First-principles data

HSE06@PBE run on SnHfPb2O6 (Pmm2), (001) plane strained biaxially by +3.6% finished: calculated minimum vertical band gap = 3.406 eV
revTPSS run on ordered In0.5Al0.5N (R3m), +0.8% strain applied along the [0001] axis finished: calculated minimum vertical band gap = 0.285 eV; vs lab value: In0.5Al0.5N (alloy, wurtzite, P63mc): optical gap = 2.56 eV (film, sputtered on sapphire, degenerate n-type 10^20-10^21 cm-3, Burstein-Moss shifted)